Task: estimate the LAK on r2SCAN geometries result for an O atom (bonded to 2 Ga and 1 Zn; 3.60 Å from the defect) at interstitial H (charge -1; as H on metal; nearest metals In at 1.7 Å, Ga at 2.7 Å, Zn at 3.0 Å, Zn at 3.3 Å and Ga at 3.5 Å) in low-density a-InGaZnO4 model with ρ = 5.24 g·cm⁻³ (remark: such values missed their lab check; a learned potential made the glass; usually not the lowest form at this charge).
Answer: electric quadrupole coupling constant C_Q of the O-17 nucleus 6.15 MHz